formula, space group, theory, maximum local moment m_max [μB], net magnetization [T], min(E_non-FM) − EFM [meV per magnetic atom]
tetragonal Li3MnPS, P4/nmm, r2SCAN+rVV10, 3.78, 0.00, -580